Computed values

Within r2SCAN+U, Cu5Co19O32 [Cm] is found to have an effective mass of electrons of 13.00 m_0.